[r2SCAN+rVV10] ZrS2 (P-3m1), 1T polytype, in shear on (0001) along [1-100], other stresses relaxed (remark: the indices depend on the axes' setting, which may be turned 180° about c from the usual one): d(Zr–S) of the most stretched bond at shear strain γ = 0% = 2.566 Å, d(Zr–S) of the most stretched bond at shear strain γ = 1.4% = 2.566 Å, d(Zr–S) of the most stretched bond at shear strain γ = 3.5% = 2.566 Å, d(Zr–S) of the most stretched bond at shear strain γ = 7% = 2.566 Å, d(Zr–S) of the most stretched bond at shear strain γ = 8.8% = 2.566 Å, d(Zr–S) of the most stretched bond at shear strain γ = 10.5% = 2.566 Å